Rb3Ga6Ge7As4(111) slab (#216) / r²SCAN+rVV10 / surface energy γ: 0.50 J/m2
GaTe (R3m), (11-20) surface / r²SCAN+rVV10 / surface energy γ: 0.70 J/m2